Calculated properties

gaseous SeCl(NHtBu), name: (tert-butylamido)chloroselenium
functional: ωB97X-D3(BJ)
Se-Cl distance: 2.211 Å
Se-N distance: 1.768 Å
Cl-Se-N angle: 106 degrees

aqueous cleavage of the Si-H bond of SiH(CH3)2-H (a cluster model of hydrogen-rich SiC or SiCO) by HF, with 3 extra water molecules treated explicitly, 1 mol L⁻¹ etchant, direct pathway involving no adduct
functional: PBE0-D3(BJ)/SMD//B3LYP-D4
remark: this method missed its lab check; the change with temperature is unreliable
log10 of the Eyring rate per bond in s⁻¹ (80 °C, 1 mol/L of etchant): -4.0

amorphous Ga-Zn mixed oxide with a molar Ga-to-Zn ratio of 5:1, O atom (bonded to 2 Ga and 1 Zn; 3.81 Å from the defect) at two interstitial H from a split H2 (charge 0; as one H on metal and a hydroxyl; the metals nearest to either H are Ga at 1.6 Å, Ga at 2.4 Å, Ga at 2.5 Å, Zn at 2.8 Å and Ga at 3.0 Å)
functional: DFT-r2SCAN
remark: such values missed their lab check; a learned potential made the glass
quadrupole coupling C_Q of ¹⁷O: 5.07 MHz
field-gradient asymmetry η: 0.46

O_i in the interfacial region of Al2O3 on Si(001), 7.7 Å into the Si from interface 2, the lower (001) face of Si against Al2O3, bonded to 2 Si at charge 0
functional: DFT-HSE06
remark: one site in one model; shallow levels aren't counted
stable charge across the gap of Si: 0.00 e

Pb2ZrTiO6 in R3m, Nb on Pb's site, on the 3a site with 9 O neighbours at a mean 2.77 Å
functional: DFT-r2SCAN
remark: a lower state may be missing; the spin is unsure
local moment on the Nb atom (charge 0, in its PAW sphere): 0.69 μB

HfO2 (hafnium oxide) in Pca21, Si incorporated on the Hf sublattice next to an O-site vacancy, net charge 0, oxygen site of coordination number 3, defect symmetry C1
functional: PBEsol at r²SCAN's lattice
mean distance from Si to 2 O neighbours (for the defect's Si): 1.778 Å

solid Zn(C17H32N3)2 (C17H32N3 has SMILES CCN(CC)C(=NC1CCCCC1)[N-]C1CCCCC1), molecular solid, P21/c, 4 f.u. per primitive cell
functional: rev-vdW-DF2
remark: this method missed its lab check on differences between like compounds; this functional's sublimation energies depend on the pseudopotentials
static sublimation energy (no vibrations): 201.2 kJ/mol
sublimation enthalpy at 298 K (estimated as the static energy minus 2RT): 196.2 kJ/mol
energy to separate the crystal into unrelaxed molecules: 206.5 kJ/mol
energy change of a free molecule on relaxing from its shape in the crystal: -5.4 kJ/mol

monoclinic ZrO2 in P21/c, Al on Zr's site next to C on O's site, charge 0, spin 1/2, on the O site with 3 Zr at a mean 2.09 Å, about C1 symmetry, nucleus: Zr with 7 O at 2.03 to 2.34 Å, 3.31 Å from the atom with the most spin
functional: DFT-HSE06
remark: this charge is never the stable one; the isotropic part lacks core polarization
axial ⁹¹Zr hyperfine coupling b (A∥ = a + 2b): -1.53 MHz

bare (11-20) face of 4H-SiC, C atom (bonded to 2 H, C and S) of intact adsorbed EtSH, coverage 0.93 × 10¹⁴ cm⁻²
functional: r²SCAN on r²SCAN+rVV10 geometries
remark: at best metastable, as a reacted form is lower
Bader charge of C (ground state): -0.06 e

CH2NC* → CH2* + CN* on the Si/Ti-terminated C54-TiSi2(131) surface, indexed with a < b < c
functional: harmonic transition-state theory on RPBE//rev-vdW-DF2
log10 of the forward rate constant in s⁻¹ (200 °C): 0.5
log10 of the forward rate constant in s⁻¹ (300 °C): 2.6
log10 of the forward rate constant in s⁻¹ (400 °C): 4.1
log10 of the backward rate constant in s⁻¹ (300 °C, per site at unit coverages): -2.2

CuAu-ordered GaAlAs2 in P-4m2, Ni incorporated on the Al sublattice, ordered alloy
functional: r²SCAN with HSE06 band edges
remark: a charge may not be stable; this method missed its lab check
lowest stable charge: -2 e

extra Sc atom in OSG (SiCOH) with a CH3:Si ratio of 1:3, charge state +1, averaged over the lowest-energy site in each cell
functional: DFT-r2SCAN
remark: this method missed its lab check; the glass is a bond-switching model
distance from Sc to its nearest atom: 1.88 Å

gas-phase reaction WOCl4 + CH3SH → WO(CH3S)Cl3 + HCl
functional: ωB97X-D3(BJ)
W-S distance (new bond in the first product): 2.30 Å
W-S Mayer bond order (new bond in the first product): 1.34
Hirshfeld charge on the W in the first product: 0.63 e
H-Cl distance (new bond in the second product): 1.28 Å
H-Cl Mayer bond order (new bond in the second product): 0.99

sapphire (alumina), F incorporated on the O sublattice next to an interstitial H atom, net spin moment: 1 μB for charge -1, 0 μB for charge -2, metastable defect configuration for charge -1
functional: HSE06 + one-dimensional multiphonon theory
remark: one charge is never the lowest (negative U); it has rearranged away from the named sites; such values missed their lab check badly, and real capture can be far faster
direct multiphonon capture cross-section at 300 K (electron capture at charge -1): 4.4e-18 cm²
direct multiphonon capture cross-section at 150 K (electron capture at charge -1): 1.6e-19 cm²
direct multiphonon capture cross-section at 450 K (electron capture at charge -1): 2.5e-17 cm²
direct multiphonon capture coefficient at 300 K (electron capture at charge -1): 8.3e-11 cm³/s
activation energy of the capture cross-section near 300 K (electron capture at charge -1): 0.12 eV

ZrCl* decomposition into Zr* and Cl* on the Al-terminated (110) surface of D0₂₃-structured ZrAl3
functional: r²SCAN+rVV10//rev-vdW-DF2
remark: this method puts whole depositions too far uphill
reaction energy (each species adsorbed separately): 0.78 eV

Sc-substituted Pbca Hf0.25Zr0.75O2 (antipolar orthorhombic), Sc/(all cations) = 6.25%, compensating O vacancy site fraction = 1.56%, unstressed, disorder represented by a single Zr23Hf7Sc2O63 quasirandom cell
functional: DFT-r2SCAN
remark: not checked against measurements
shortest edge of the pseudocubic cell: 5.037 Å
middle edge of the pseudocubic cell: 5.100 Å
longest edge of the pseudocubic cell: 5.252 Å

NbC (niobium carbide) in Fm-3m, Rh incorporated on the Nb sublattice
functional: optB86b-vdW on r²SCAN geometries
remark: not checked against measurements
solution energy (against bulk Rh and bulk Nb): 3.63 eV

pre-reaction complex of the gas-phase protolysis HfF4 + CH3SH → Hf(CH3S)F3 + HF, in the singlet electronic state
functional: r²SCAN-D4//ωB97X-D3(BJ)
remark: not checked against measurements
enthalpy at 298 K relative to the separated reactants: -60.2 kJ/mol

amorphous In-Ga mixed oxide with a molar In-to-Ga ratio of 1:2, O atom (bonded to 2 In and 1 Ga; 3.44 Å from the defect) at an O vacancy holding one H (charge -1; as H on metal; the missing O was bonded to 2 In and 1 Ga; nearest metals In at 1.9 Å, In at 1.9 Å, Ga at 1.9 Å, In at 3.3 Å and Ga at 3.5 Å)
functional: DFT-r2SCAN
remark: not checked against measurements; a learned potential made the glass; metals trap two of the electrons, and in HSE06 such forms are almost never as stable as charge +1; without the cell's charged background, about 0.2 eV higher per unit of positive charge; with the core hole its sign may differ
initial-state O 1s binding-energy shift (relative to its element's mean in the defect-free film): -0.49 eV
initial-state O 1s binding-energy shift (relative to the same atom without the defect): -0.35 eV

WPt2 in Immm
functional: DFT-PBEsol
remark: not checked against measurements
ballistic conductance per area (across the (111) plane): 1.05 ×10¹⁵ S/m²
ballistic conductance per area (mean over all planes): 0.859 ×10¹⁵ S/m²

[Zr(HPO4)(H2PO4)(OH)(H2O)5](aq) ⇌ [Zr(HPO4)2(OH)(H2O)2]⁻(aq) + 3 H2O + H⁺(aq), ligand, in any protonation state: phosphate
functional: r²SCAN-D4/SMD//B3LYP-D4 with 12 explicit outer waters
remark: the same calculation in ωB97M-V/SMD missed its lab check; the method's mean absolute error on like measurements is 2.6 log units
pKa at 25 °C: 2.2

wurtzite aluminum nitride in P63mc, Sc incorporated on the Al sublattice next to Zr incorporated on the Al sublattice, charge -1, spin 1, about Cs symmetry, nucleus: Al with 4 N at 1.84 to 1.90 Å, 3.19 Å from the atom with the most spin, mean of 2 alike
functional: DD-PBE0 on HSE06 geometries
quadrupole coupling eQVzz/h of ²⁷Al: -3.01 MHz
net spin on the atom (in its Voronoi cell): 0.007 electrons

CH2 adsorbed on Mo(110) precovered with 2.3 acac per nm², 1.75 nm² cell, acac: acetylacetonate
functional: rev-vdW-DF2
remark: the layer rearranges into a lower form than its reference
net Bader charge on the adsorbate: -0.85 e
work function change on adsorption: -0.12 eV
highest harmonic wavenumber of the adsorbate: 3012 cm-1

amorphous mixed oxide of indium, gallium and zinc in the atomic proportions 1:3:6, Zn atom (bonded to 4 O; to 5 O without the defect; 3.75 Å from the defect) at interstitial H (charge -1; as a hydroxyl; nearest metals Zn at 2.6 Å, Zn at 2.7 Å, Zn at 2.9 Å, Ga at 3.0 Å and In at 3.2 Å)
functional: DFT-r2SCAN
remark: not checked against measurements; a learned potential made the glass; it may ionize in a larger cell; metals trap two of the electrons, and in HSE06 such forms are almost never as stable as charge +1; without the cell's charged background, about 0.2 eV higher per unit of positive charge; with the core hole its sign may differ
initial-state Zn 1s binding-energy shift (relative to its element's mean in the defect-free film): -0.23 eV
initial-state Zn 1s binding-energy shift (relative to the same atom without the defect): 0.06 eV

α-cristobalite SiO2(101) with 4.9 single silanols per nm², band of the Si-O stretch of OH bonded to Si (mixed with the motion of the slab's own bonds; bend of OH bonded to Si; the higher in wavenumber of 2 such; 2 modes per cell) at the reacting site after the step O-SiH2I* + H2O → O-SiH2(OH)* + HI (earlier: SiH2I2 binds at O-H and loses I as HI), 1.6 nm² cell
functional: DFT-PBEsol
remark: not checked against measurements; the product may have lower forms
infrared intensity (per cell, field normal to the surface): 95 km/mol

hexagonal lanthanum oxide in P-3m1, Hf incorporated on the La sublattice next to a La-site vacancy, charge -1, spin 1/2, about C1 symmetry, nucleus: Hf with 6 O at 2.07 to 2.15 Å, part of the defect, 3.37 Å from the atom with the most spin
functional: PBEsol on HSE06 geometries
remark: this charge is never the stable one; not fully relaxed
net spin on the atom (in its Voronoi cell): -0.004 electrons

iridium interstitial in amorphous MgAl2O4, charge state +3, averaged over the lowest-energy site in each cell
functional: DFT-r2SCAN
remark: this method missed its lab check; a learned potential made the glass
distance from Ir to its nearest atom: 2.03 Å

β-gallium oxide, Al incorporated on the Ga sublattice next to Mg incorporated on the Ga sublattice, charge +1, spin 1, on the Ga site with 6 O at a mean 2.00 Å and the Ga site with 6 O at a mean 2.00 Å, about C1 symmetry, nucleus: Ga with 4 O at 1.81 to 1.92 Å, 1.92 Å from the atom with the most spin
functional: PBEsol on HSE06 geometries
remark: the isotropic part lacks core polarization
isotropic ⁶⁹Ga hyperfine coupling a: -31.6 MHz
axial ⁶⁹Ga hyperfine coupling b (A∥ = a + 2b): 0.96 MHz

reaction Co(tmeda)Cl2* → Co(CH3N(CH2)CH2CH2N(CH3)CH3)Cl2* + H* on Co/Si-terminated CoSi(100) precovered with 5.1 CH3 per nm², 1.56 nm² cell, tmeda: tetramethylethylenediamine
functional: rev-vdW-DF2
remark: this method missed its lab check on clean surfaces' barriers; the barrier may be too low, as DFT didn't follow the whole path
activation barrier from the adsorbed reactant: 1.68 eV
energy of the transition state relative to the gas-phase reactant: -0.26 eV

IrO2 (iridium oxide) in P42/mnm, rutile-type structure, shear on (001) along [010], other stresses relaxed
functional: RPBE
true shear stress (at 21% shear strain): 22.5 GPa
true shear stress (at 24.5% shear strain): 26.0 GPa
true shear stress (at 28% shear strain): 29.3 GPa
true shear stress (at 31.5% shear strain): 32.2 GPa
true shear stress (at 35% shear strain): 34.4 GPa
true shear stress (at 36.8% shear strain): 35.1 GPa

cleavage reaction N2H4(a) → 2 NH2(a) on the PF3-covered Ir(111) facet (2.9 PF3 per square nanometre), periodic surface cell of 1.03 square nanometres
functional: RPBE//rev-vdW-DF2
remark: the barrier may be too low, as DFT didn't follow the whole path
activation barrier from the adsorbed reactant: 0.32 eV
reverse activation barrier from the separately adsorbed products: 1.23 eV
energy of the transition state less that on the clean surface, both relative to the gas: 0.10 eV

the reaction Ni(iPr-amd)2* → Ni(CH3CH(CH3)NC(CH3)NC(CH3)CH3)(iPr-amd)* + H* on Al/Ni-terminated NiAl(110) precovered with 4.9 C2H5 per nm², 1.64 nm² cell, iPr-amd: N,N'-diisopropylacetamidinate
functional: RPBE//rev-vdW-DF2
remark: the barrier may be too high, as the path starts above the reactants' lowest state; the reactant is unbound in this method, so this means little
activation barrier from the adsorbed reactant: 2.56 eV